{"formula": "gas-phase reaction GaMe2(NHtBu) → GaMe2(NH2) + Me2C=CH2", "xc": "ωB97M(2)//PBE0-D3(BJ)", "remark": "not checked against measurements", "enthalpy of reaction at 298 K [kJ mol⁻¹]": 63.3}
{"formula": "gas-phase reaction SbH2(OtBu) → SbH + tBuOH", "xc": "ωB97M-V//PBE0-D3(BJ)", "remark": "not checked against measurements", "enthalpy of reaction at 298 K [kJ mol⁻¹]": 86.9, "Gibbs free energy of reaction at 298 K and 1 bar [kJ mol⁻¹]": 44, "Gibbs free energy of reaction at 500 K and 1 bar [kJ mol⁻¹]": 14, "Gibbs free energy of reaction at 700 K and 1 bar [kJ mol⁻¹]": -16}
{"formula": "the gas-phase reaction Al(CH2CHCH2)(C2H5)2 → Al(C2H5)2 + CH2CHCH2", "xc": "r2SCAN-D4//PBE0-D3(BJ)", "remark": "not checked against measurements", "enthalpy of reaction at 298 K [kJ mol⁻¹]": 269.1}
{"formula": "gas-phase reaction Al(CH3CH(CH2)CH3)2(hfac) → Al(CH3CH(CH2)CH3)(hfac)(CH3) + CH3CHCH2", "case": "hfac: hexafluoroacetylacetonate", "xc": "PBE0-D3(BJ)", "remark": "not checked against measurements", "enthalpy of reaction at 298 K [kJ mol⁻¹]": 87.7, "entropy of reaction at 298 K and 1 bar [J/(mol K)]": 202}